{"compound": "amorphous SiO2 with 4.1×10¹⁴ OH/cm²", "system": "methoxo(methyl)bis(methylcyclopentadienyl)hafnium adsorbed on a full inhibitor layer of butylphosphonic acid (bound by BuPO3H2 + OH* → PC4H10O3* + H2O; 3.4 per nm²), 1.45 nm² supercell, gas pressure 10 Pa", "method": "transition-state theory on HSE06-D3(BJ)//r²SCAN+rVV10", "remark": "not checked against measurements; one patch of a glass that a learned potential made; the slab has a lower form; with estimated vibrations", "log10 of the equilibrium fractional coverage of the molecular (non-dissociated) precursor state at 250 °C, ignoring its reactions": -6.8}